Computed values

Crystal, Space group, Case, Method, Remark, Result
Nb3Al, "Pm-3n, no. 223", interstitial carbon atom (C(i)), r2SCAN, the lattice has imaginary phonons in one or more functionals; may depend on the cell's size, relaxation volume (216-site supercell) 8.1 Å³; distance from the defect atom to the nearest Al atom 1.91 Å; Bader charge of the C defect atom -2.11 e
"P21/c ZrO2 with 6.25% of the cations replaced by Pb, charge-balanced by O vacancies at 3.12% site concentration", -, "cell and ions relaxed to zero stress, single Zr30Pb2O62 SQS cell", HSE06 on r2SCAN+rVV10 geometries, not checked against measurements, energy relative to the polar Pca21 phase -27.7 meV per formula unit
CrCl2⁺ formation from gaseous CrOCl2⁺ by neutral loss of O, -, -, ωB97M-V//ωB97X-D3(BJ), "not checked against measurements; unsure, as CCSD(T) disagrees", dissociation energy at 0 K 3.48 eV
amorphous Al2O3 between Mo(110) electrodes, -, O atom (bonded to 2 Al at 1.67 to 1.70 Å with an angle of 149°; 5.4 Å into the amorphous Al2O3 from the electrode's outer plane) in a stack, LAK ΔSCF on r2SCAN geometries, "atoms' shifts narrowly missed their lab check; one small model of the interface; the stack has a lower, rebuilt form; the oxide's binding energies are probably too high", "core-level O 1s binding energy (from the Fermi level, calibrated to one measured line) 530.80 eV"
Ca2Pt2Cd, Immm, "r2SCAN structure, axes a < b < c", r2SCAN + spin-orbit coupling + Boltzmann transport with a constant mean free path, the same calculation in r2SCAN missed its lab check, ordinary weak-field Hall coefficient at 295 K (negative if electron-like) (field along a) -0.875 ×10⁻¹⁰ m³/C; ordinary weak-field Hall coefficient at 295 K (negative if electron-like) (field along b) -2.51 ×10⁻¹⁰ m³/C; ordinary weak-field Hall coefficient at 295 K (negative if electron-like) (field along c) -1.97 ×10⁻¹⁰ m³/C; ordinary weak-field Hall coefficient at 295 K (negative if electron-like) (averaged over directions) -1.78 ×10⁻¹⁰ m³/C
wurtzite GaN doped with 4.17% Sc on the cation sites, -, "cell and ions relaxed to zero stress, single Ga46Sc2N48 SQS cell", PBEsol, the same calculation in r2SCAN+rVV10 missed its lab check, optical permittivity perpendicular to c 5.90; optical permittivity along c 6.08
gaseous Ga2(C2H4S2)2(Me)2 in the saturated vapor over solid Ga2(C2H4S2)2(Me)2 (C2H4S2 has SMILES [S-]CC[S-]), -, P-1 molecular crystal with 1 formula unit in the primitive unit cell, rev-vdW-DF2, "this method missed its lab check on differences between like compounds; melting and decomposition are ignored; this method overstates metal-organics' vapor pressures, on average over tenfold; a free molecule has an imaginary mode; this functional's sublimation energies depend on the pseudopotentials", mole fraction (at the temperature where the vapor pressure is 1 Torr) 0.63
CHCNC adsorbed on Ru(10-15), -, -, rev-vdW-DF2, this method missed its lab check, "formation energy (against CH4(g), NH3(g) and H2(g)) 3.78 eV"
aluminum at the coincidence-site-lattice interface between copper (111) and tantalum-terminated rock-salt TaN(111), -, "solute at an Cu site, 1.2 Å from the interface plane, 0.72 nm² of interface per solute atom, matching 13:9 surface unit cells, rotated 13.9°, TaN at -2.3% and -2.3% strain", r2SCAN, "not checked against measurements; an idealized interface, with no sites tried inside the TaN; the partner has distorted", segregation energy from a substitutional site in bulk Cu (negative if bound) -0.14 eV
Si2N2O, "Cmc21, no. 36", "zinc-for-silicon substitution (Zn(Si)), global-minimum configuration found for each charge state", DD-r2SCAN, the supercell may bias an open shell's anisotropy; not checked against measurements, slope of the formation energy with tensile biaxial strain in the (001) plane (charge 0) -137 meV/%; slope of the formation energy with tensile strain under uniaxial stress along [100] (charge 0) -82 meV/%
TiSi2, "Fddd, no. 70", lithium-for-titanium substitution (Li(Ti)), r2SCAN, not checked against measurements, solution energy (against bulk Li and bulk Ti) 2.83 eV
atomic F on the Al/Ni-terminated NiAl(110) surface, -, "1.4 F atoms/nm², most stable site", r2SCAN+rVV10 on rescaled rev-vdW-DF2 geometries, "the same calculation in rev-vdW-DF2 missed its lab check on pure metals; has an imaginary mode, so a lower structure may lie near", "adsorption energy (F taken from gaseous HF minus ½ H2, negative if exothermic) -1.05 eV"
polar orthorhombic ZrO2 with Ce substituting for 6.25% of the cations, -, "ε = -1% (biaxial), (111) film, Zr30Ce2O64 SQS supercell, uniform P reversal along the tetragonal-mediated path", HSE06 on r2SCAN+rVV10 geometries, not checked against measurements, switching barrier 32.9 meV per formula unit
gas-phase ion-pair formation e⁻ + Si(vinyl)F → Si(vinyl)⁺ + F⁻ + e⁻, -, -, CCSD(T)//ωB97X-D3(BJ), not checked against measurements, thermochemical threshold energy at 0 K 9.75 eV
reaction Al(acac)Cl2* → AlCl2* + acac* on Al-terminated θ-CuAl2(001), -, acac: acetylacetonate, harmonic transition-state theory on RPBE//rev-vdW-DF2, DFT didn't follow the whole path, log10 of the reaction probability per collision from the gas (300 °C) -11.4
"missing O atom with 2 H atoms added, near the boundary of amorphous HfO2 on amorphous In2O3", -, 2.4 Å from interface 1 on the amorphous In2O3 side, HSE06, one site in one model; the passivant doesn't stay bonded at the defect, net spin moment (charge state +4) 0.00 μB
the gas-phase dissociative electron attachment e⁻ + IrF2(NH2) → IrF2 + NH2⁻, -, -, CCSD(T)//ωB97X-D3(BJ), not checked against measurements, thermochemical threshold energy at 0 K 1.98 eV
H-occupied O vacancy in amorphous Ga-Zn oxide with Ga:Zn = 5:1, -, averaged over sites, DD-PBE0 + transition-state theory with r2SCAN prefactors, a learned potential made the glass; not checked against measurements, "log10 of the lowest-barrier hop's rate per second (charge +1, from H on metal to a hydroxyl, at 100 °C) -3.6; log10 of the lowest-barrier hop's rate per second (charge +1, from H on metal to a hydroxyl, at 250 °C) 1.1; log10 of the lowest-barrier hop's rate per second (charge +1, from H on metal to a hydroxyl, at 400 °C) 3.8"
the gas-phase dissociative ionization e⁻ + ZnMe(iPr) → ZnMe + iPr⁺ + 2 e⁻, -, -, r2SCAN-D4//ωB97X-D3(BJ), not checked against measurements, thermochemical threshold energy at 0 K 9.83 eV
gas-phase DEA reaction C3F6 + e⁻ → CF3CCF2 + F⁻, -, parent molecule: hexafluoropropene, CCSD(T)//ωB97X-D3(BJ), not checked against measurements, thermochemical threshold energy at 0 K 1.76 eV
"amorphous mixed oxide of indium, gallium and zinc in the atomic proportions 3:1:2", -, "O atom (bonded to 2 In and 2 Zn; to 1 In and 2 Zn without the defect; 2.87 Å from the defect) at an O vacancy (charge +2; the missing O was bonded to 1 In, 1 Ga and 2 Zn; nearest metals Zn at 2.3 Å, In at 2.7 Å, Zn at 2.7 Å, Ga at 2.9 Å and Ga at 3.3 Å)", LAK on r2SCAN geometries, such values missed their lab check; a learned potential made the glass, quadrupole coupling C_Q of ¹⁷O 4.19 MHz
(101) surface of α-cristobalite SiO2 with 4.9 Si–H bonds per nm², -, "(dimethylamino)trimethylsilane adsorbed, simulation cell cross-section 1.63 nm²", optB88-vdW//r2SCAN+rVV10, not checked against measurements, molecular adsorption energy (negative if bound) -0.58 eV
vacant Zr site on the Si/Zr-terminated (111) facet of ZrSi (structure type CrB), -, "unreconstructed surface, lowest-energy termination", RPBE, the same calculation in r2SCAN missed its lab check on pure metals' adatoms; the path runs obliquely to this direction, "migration barrier (along [1-10]) 2.51 eV; activation energy of diffusion, formation plus migration (along [1-10], stoichiometric crystal at 300 °C) 3.64 eV; migration barrier (across [1-10]) 2.51 eV; activation energy of diffusion, formation plus migration (across [1-10], stoichiometric crystal at 300 °C) 3.64 eV"
Cl_i in a-In-Zn-O (In:Zn = 5:1), -, "averaged across sites, E_F at the CBM, relative to half the Cl2 energy", HSE06 (relaxed in HSE06), a learned potential made the glass; not checked against measurements, formation energy (charge -1) -0.45 eV
NaCl-type AlN with In substituting 33.3% of the cations, -, "cell and ions relaxed to zero stress, single Al32In16N48 SQS cell", r2SCAN+rVV10, this method missed its lab check, energy relative to the wurtzite phase 530.1 meV per formula unit
"Na+Ga co-substituted rocksalt ZnO (cation-site fractions: 25% Na, 25% Ga)", -, "cell and ions relaxed to zero stress, single Zn24Na12Ga12O48 SQS cell", r2SCAN, the same calculation in r2SCAN+rVV10 missed its lab check, energy relative to the wurtzite phase -5.3 meV per formula unit
wurtzite AlN, P63mc, "Zr on Al's site, net spin 0 μB at charge +1 and 1 μB at charge 0", HISS + one-dimensional multiphonon theory with HSE06 coupling, "from an extrapolated curve; other routes probably dominate; such values missed their lab check badly, and real capture can be far faster", direct multiphonon capture cross-section at 300 K (electron capture at charge +1) 2.7e-17 cm²
amorphous In-Ga-Zn oxide (In:Ga:Zn = 1:1:2), -, "In atom (bonded to 5 O; 3.34 Å from the defect) at an O vacancy holding one H (charge -1; as H on metal; the missing O was bonded to 1 Ga and 2 Zn; nearest metals Zn at 1.6 Å, Zn at 1.9 Å, Ga at 2.0 Å, Zn at 2.9 Å and Ga at 3.3 Å)", r2SCAN, "not checked against measurements; a learned potential made the glass; it may ionize in a larger cell; metals trap two of the electrons, and in HSE06 such forms are almost never as stable as charge +1; without the cell's charged background, about 0.2 eV higher per unit of positive charge; with the core hole its sign may differ", initial-state In 1s binding-energy shift (relative to its element's mean in the defect-free film) -0.14 eV; initial-state In 1s binding-energy shift (relative to the same atom without the defect) -0.10 eV
β-Mo2N, -, -, optB88-vdW//rev-vdW-DF2, not checked against measurements; has imaginary modes, harmonic free energy of formation at 200 °C (from solid Mo and N2 gas at 1 bar) -0.254 eV/atom; harmonic free energy of formation at 300 °C (from solid Mo and N2 gas at 1 bar) -0.229 eV/atom; harmonic free energy of formation at 400 °C (from solid Mo and N2 gas at 1 bar) -0.204 eV/atom
bare Mo(110), -, "inhibitor layer of methanethiol (bound by MeSH → CH3S* + ½ H2), 1.54 nm² cell", r2SCAN+rVV10, this method missed its lab check on layers' densities and losses; its electronic state is in doubt, reaction energy per added molecule (from 0 to 0.7 per nm²) -2.74 eV; reaction energy per added molecule (from 0.7 to 1.3 per nm²) -2.67 eV; reaction energy per added molecule (from 1.3 to 2.6 per nm²) -2.67 eV; reaction energy per added molecule (from 2.6 to 3.3 per nm²) -2.75 eV; reaction energy per added molecule (from 3.3 to 4.6 per nm²) -2.29 eV; reaction energy per added molecule (from 4.6 to 5.2 per nm²) -2.19 eV
OSG network (SiCOH) of composition Si30C10O55H30 with a third as many CH3 groups as silicon atoms, -, "reaction Si-CH3 + H2 → Si-H + CH4 of one molecule with one Si-CH3 bond, scission of a representative 1.83 Å bond, with 3 O and 1 C around the attacked silicon and 3 H and 1 Si around the leaving carbon, whose other bonds lie 109°, 111° and 113° from it", r2SCAN+rVV10, the glass is a bond-switching model; other bonds change too, zero-point correction to the transition-state energy (relative to the free gas and the empty glass) 0.14 eV
a shorted capacitor of tetragonal (P4mm) KNbO3 (001) between Ir(001) electrodes, -, "17 cation planes thick, ending in KO, fcc Ir strained to fit the film, abrupt single-domain model", r2SCAN+rVV10, "this method missed its lab check; carriers spilled into the film in r2SCAN+rVV10, so barriers and fields reflect a pinned band edge, not the interface; includes any change in the interface's bonding", "change in the electron barrier on polarization switching (pointing away from the electrode minus toward it) 0.56 eV; change in the electron barrier on polarization switching (pointing away from the electrode minus toward it, scaled to a thick film) 0.67 eV; effective screening length 0.079 Å"